Computed values

## TaRu$_{11}$ (R32)
PET-MAD-S 1.6 (machine-learned potential) results
bulk modulus: 254 GPa